Computed values

r2SCAN run on orthorhombic Cu5 Y1 Zn7 in Imm2 finished: width of the energy range where the principal components of Re ε differ in sign = 0.00 eV, ⟨ε2^inter⟩ (800–2500 nm) = 57
HSE06 run on anorpiment (As2S3) in P-1 finished: computed minimum direct band gap = 2.90 eV, computed band-gap energy (incl. SOC) = 2.64 eV [measured: As2S3 (amorphous, glass): band gap 2.5 eV; As2S3 (phase not stated): smallest direct gap 2.8 eV (single crystal, absorption)]
r2SCAN+rVV10 run on orthorhombic Cs1 K1 Pd1 Te2 in Imm2 finished: nearest-neighbour bond length d(Pd–Te) = 2.66 Å, nearest-neighbour bond length d(K–Te) = 3.61 Å, nearest-neighbour bond length d(Cs–Te) = 3.71 Å
r2SCAN run on cubic Al1 Co1 La4 in F-43m finished: heat of formation = -0.16 eV per atom
r2SCAN run on CaOsO3 in Pnma finished: DOS at EF with SOC = 0.32 per eV per atom, cohesive energy with SOC = 5.65 eV per atom
r2SCAN run on tetragonal In4 Mg1 Rh5 in P4/mmm finished: ρλ figure of merit along the worst transport axis = 28.7 ×10⁻¹⁶ Ω m²
r2SCAN run on Sc4Ta2In3N3 in C2/c finished: avg. Bader charge (Sc) = 1.57 e, avg. Bader charge (Ta) = 1.12 e, avg. Bader charge (In) = -0.90 e, avg. Bader charge (N) = -1.93 e
r2SCAN run on triclinic N1 Pd1 Zr6 in P-1 finished: heat of formation = -0.61 eV per atom
HSE06 run on triclinic Ag2 Cl6 Mn1 Tl1 in P1 finished: computed band gap in one spin channel = 4.40 eV
r2SCAN+rVV10 run on monoclinic K2 La2 S6 Sn1 in C2/m finished: splitting of the top two valence bands = 0.01 eV
r2SCAN + SOC run on hexagonal Lu1 O2 Rb1 in P6_3/mmc finished: VB spin splitting = 0.00 meV, valence-band spin-splitting constant = 0.00 eV Å, energy separation of the spin-split conduction bands = 0.00 meV, spin-splitting strength α in the conduction band = 0.00 eV Å
r2SCAN run on trigonal K2 O8 Rb1 V2 Y1 in P-3m1 finished: elastic constant C11 = 117 GPa, elastic constant C12 = 33.3 GPa, elastic constant C13 = 23.2 GPa, elastic constant C33 = 76.9 GPa, elastic constant C44 = 21.6 GPa, elastic constant C14 = -7.2 GPa
HSE06 run on monoclinic In1 O6 Pu1 Sr2 in P2_1/c finished: computed band gap = 2.84 eV
r2SCAN run on orthorhombic Ga1 K1 O1 S1 in Pmc2_1 finished: energy above the convex hull = 57 meV per atom, atomisation energy per atom = 3.96 eV per atom, mass per unit volume = 3.03 g/cc
r2SCAN run on ScZr3C2Te2 in P3m1 finished: Sc-3d N(EF) per eV per Sc atom = 0.59, Zr-4d N(EF) per eV per Zr atom = 0.56, C-2p N(EF) per eV per C atom = 0.077, Te-5s N(EF) per eV per Te atom = 0.009, Te-5p N(EF) per eV per Te atom = 0.12
r2SCAN+rVV10 run on orthorhombic Ag3 Ba3 In1 Te6 in Cmc2_1 finished: Ag 4d PDOS per atom integrated over occupied states = 9.9, band center ε_4d − E_VBM of occupied Ag states = -4.27 eV, Ba 5p PDOS per atom integrated over occupied states = 6.0, band center ε_5p − E_VBM of occupied Ba states = -13.29 eV, In 5s PDOS per atom integrated over occupied states = 1.1, band center ε_5s − E_VBM of occupied In states = -6.05 eV